Computed values

Compound, Symmetry, Theory, Remark, Energy of mixing from AgAlS2 and AuAlS2 in the I-42d structure [meV/atom]
AgAuAl2S4, I-4, r2SCAN+D3(BJ), doubtful: it includes the strain energy of another functional's geometry, -0.869